DFT results

r2SCAN+rVV10 predicts that C28H34CuN4O6 [#2] has a bulk over shear modulus of 2.68, a longitudinal sound speed of 3.83 km/s, a transverse sound speed of 1.91 km/s, a mean sound speed of 2.15 km/s, a Debye temperature of 306 K and a minimum lattice thermal conductivity of 0.98 W/(m K).
r2SCAN predicts that BaCaZnF6 [#74] has a bulk over shear modulus of 2.72, a longitudinal sound speed of 4.98 km/s, a transverse sound speed of 2.47 km/s, a mean sound speed of 2.78 km/s, a Debye temperature of 338 K and a minimum lattice thermal conductivity of 0.92 W/(m K).
r2SCAN gives SrZn2GaSi [#44] (remark: metallic, and in good metals electrons carry most of the heat) a bulk over shear modulus of 1.36, a longitudinal sound speed of 4.84 km/s, a transverse sound speed of 2.95 km/s, a mean sound speed of 3.26 km/s, a Debye temperature of 361 K and a minimum lattice thermal conductivity of 0.83 W/(m K).
r2SCAN predicts that SrNi4P3 [P4/mmm] (remark: metallic, and in good metals electrons carry most of the heat) has a bulk over shear modulus of 2.58, a longitudinal sound speed of 5.40 km/s, a transverse sound speed of 2.73 km/s, a mean sound speed of 3.06 km/s, a Debye temperature of 370 K and a minimum lattice thermal conductivity of 1.0 W/(m K).
r2SCAN gives MgFeB4 [Cmmm] (remark: metallic, and in good metals electrons carry most of the heat) a bulk over shear modulus of 1.22, a longitudinal sound speed of 10.4 km/s, a transverse sound speed of 6.47 km/s, a mean sound speed of 7.13 km/s, a Debye temperature of 1041 K and a minimum lattice thermal conductivity of 3.1 W/(m K).
r2SCAN predicts that Sc8Co2Ag [#44] (remark: metallic, and in good metals electrons carry most of the heat) has a bulk over shear modulus of 2.06, a longitudinal sound speed of 5.13 km/s, a transverse sound speed of 2.78 km/s, a mean sound speed of 3.11 km/s, a Debye temperature of 339 K and a minimum lattice thermal conductivity of 0.80 W/(m K).
r2SCAN+rVV10 predicts that C9H13N4NdO9 [P-1] has a bulk over shear modulus of 1.92, a longitudinal sound speed of 4.92 km/s, a transverse sound speed of 2.73 km/s, a mean sound speed of 3.04 km/s, a Debye temperature of 436 K and a minimum lattice thermal conductivity of 1.3 W/(m K).
r2SCAN+rVV10 predicts that SrCa3Cu4 [P3m1] (remark: metallic, and in good metals electrons carry most of the heat) has a bulk over shear modulus of 2.30, a longitudinal sound speed of 3.70 km/s, a transverse sound speed of 1.94 km/s, a mean sound speed of 2.17 km/s, a Debye temperature of 215 K and a minimum lattice thermal conductivity of 0.47 W/(m K).